Computed values

optB88-vdW gives the (100) surface plane of barium monosilicide (BaSi) in Cmcm, orthorhombic (5.0 Å thick film) (remark: doubtful: it includes the strain energy of another functional's geometry) a γ_surf of 0.99 J/m².
RPBE predicts that the (001) surface plane of BiPb in Fm-3m, cubic (16.0 Å thick film) (remark: doubtful: it includes the strain energy of another functional's geometry) has a γ_surf of 0.12 J/m².
DFT (PBE) gives the (010) surface plane of ordered Zr0.25Hf0.75O2 in Cmmm, orthorhombic (10.4 Å thick film) a γ_surf of 1.11 J/m².
DFT (PBEsol) gives the (0001) surface plane of SnNi3 in P63/mmc, hexagonal (4.2 Å thick film) a γ_surf of 1.62 J/m².
EAM (force field) predicts that the (001) surface of NiAl5 in P2/m (6.6 Å film) has a γ_surf of 1.02 J/m².
DFT (PBE) gives the (001) surface of CoCuTe4 in P21/c (6.3 Å film) (remark: doubtful: it includes the strain energy of another functional's geometry) a γ_surf of 0.24 J/m².
DFT (PBE) gives the (11-20) surface plane of WC-type niobium nitride (7.3 Å thick film) (remark: doubtful: it includes the strain energy of another functional's geometry) a γ_surf of 2.88 J/m².
PET-OMat-S (machine-learned potential) predicts that the (100) surface of ZrTa2C3 in P21/m (11.1 Å film) has a γ_surf of 2.92 J/m².
DFT (PBE) predicts that the (001) surface plane of TiHf2CN2 in I4/mmm, tetragonal (13.7 Å thick film) has a γ_surf of 0.96 J/m².
DFT (LDA) predicts that the (110) surface plane of TaRhO4 in I41md, tetragonal (4.7 Å thick film) (remark: doubtful: it includes the strain energy of another functional's geometry) has a γ_surf of 1.60 J/m².
DFT (PBE) predicts that the (101) surface plane of cerium oxytelluride (Ce2O2Te) in I4/mmm, tetragonal (3.9 Å thick film) has a γ_surf of 0.68 J/m².
MACE-MPA-0 (machine-learned potential) predicts that the (11-20) surface of InAlPAs in R3m (8.2 Å film) has a γ_surf of 0.49 J/m².
CHGNet 0.3.0 (machine-learned potential) gives the (10-10) surface of Mg2ZnO3 in P-3m1 (5.2 Å film) a γ_surf of 1.89 J/m².
DFT (r2SCAN) predicts that the (110) surface plane of B2 cobalt aluminide in Pm-3m, cubic (6.0 Å thick film) (remark: doubtful: it includes the strain energy of another functional's geometry) has a γ_surf of 2.50 J/m².
PET-MAD-S 1.6 (machine-learned potential) gives the (110) surface plane of beta-zinc pyrovanadate in C2/m, monoclinic (5.0 Å thick film) a γ_surf of 0.46 J/m².
Experiment gives TiO2 (brookite, Pbca) a mean surface energy of 1 J/m² (calorimetry). Buckingham (force field) predicts that the (010) surface plane of brookite titanium dioxide (13.9 Å thick film) has a γ_surf of 2.18 J/m².
RPBE predicts that the (100) surface plane of SnWO4 in Cmmm, orthorhombic (6.8 Å thick film) (remark: doubtful: it includes the strain energy of another functional's geometry) has a γ_surf of 0.56 J/m².
PET-MAD-S 1.6 (machine-learned potential) gives the (10-10) surface plane of Sn2CuAu in P-3m1, trigonal (14.9 Å thick film) a γ_surf of 0.79 J/m².
DFT (PBEsol) gives the (100) surface plane of Al2GaRu2Pt in Cmmm, orthorhombic (10.6 Å thick film) (remark: doubtful: it includes the strain energy of another functional's geometry) a γ_surf of 2.24 J/m².
PET-OMAD-S (machine-learned potential) gives the (100) surface plane of AlIn2NSb2 in I-4m2, tetragonal (4.1 Å thick film) a γ_surf of 0.41 J/m².
SevenNet-l3i5 (machine-learned potential) predicts that the (100) surface plane of MoWVSi6 in Fmm2, orthorhombic (4.5 Å thick film) has a γ_surf of 1.35 J/m².
DFT (r2SCAN) gives the (11-20) surface plane of ordered InP0.6Sb0.4 in R3m, rhombohedral (4.3 Å thick film) a γ_surf of 0.42 J/m².
DFT (PBEsol) gives the (110) surface plane of TaZrC2 in P4/mmm, tetragonal (4.6 Å thick film) (remark: doubtful: it includes the strain energy of another functional's geometry) a γ_surf of 2.03 J/m².
DFT (PBE) predicts that the (11-20) surface of rhombohedral Sb in R-3m (10.9 Å film) has a γ_surf of 0.37 J/m².
r2SCAN+rVV10 gives the (11-20) surface plane of ordered W0.5Mo0.5N in P-6m2, hexagonal (7.1 Å thick film) (remark: doubtful: it includes the strain energy of another functional's geometry) a γ_surf of 2.40 J/m².
DFT (PBEsol) predicts that the (110) surface plane of AlCu2Ag2 in I4mm, tetragonal (8.4 Å thick film) has a γ_surf of 1.27 J/m².
DFT (PBE) gives the (11-20) surface plane of titanium arsenide (TiAs) in P63/mmc, hexagonal (5.4 Å thick film) (remark: doubtful: it includes the strain energy of another functional's geometry) a γ_surf of 1.41 J/m².
DFT (PBE) predicts that the (0001) surface plane of ilmenite-type zinc metatitanate in R-3, rhombohedral (18.8 Å thick film) has a γ_surf of 0.48 J/m².
DFT (PBE) predicts that the (11-20) surface plane of ordered HgSe0.5Te0.5 in R3m, rhombohedral (11.2 Å thick film) (remark: doubtful: it includes the strain energy of another functional's geometry) has a γ_surf of 0.10 J/m².
PET-OMAD-S (machine-learned potential) predicts that the (010) surface plane of TiWSi2 in P-6m2, hexagonal (5.9 Å thick film) has a γ_surf of 2.23 J/m².
DFT (PBE) predicts that the (10-10) surface of wurtzite AlN in P63mc (5.4 Å film) has a γ_surf of 1.96 J/m².
DFT (PBEsol) predicts that the (11-20) surface of NiCu in P-6m2 (4.9 Å film) has a γ_surf of 2.35 J/m².